{"compound": "monoclinic HfO2", "space_group": "P21/c", "system": "C on O's site next to Sr on Hf's site, charge -2, on the O site with 3 Hf at 2.04 to 2.14 Å", "method": "r2SCAN", "remark": "such values missed their lab check, which had only other elements; the frozen core may make Hf's shifts 10 to 20% too large", "Hf 4f E_B(defective) − E_B(pristine) in the initial-state picture for an atom 2.4 Å from the defect centre [eV]": -1.17, "Hf 4f E_B(defective) − E_B(pristine) in the initial-state picture for an atom 2.5 Å from the defect centre [eV]": -0.93, "Hf 4f E_B(defective) − E_B(pristine) in the initial-state picture for an atom 3.4 Å from the defect centre [eV]": -0.55}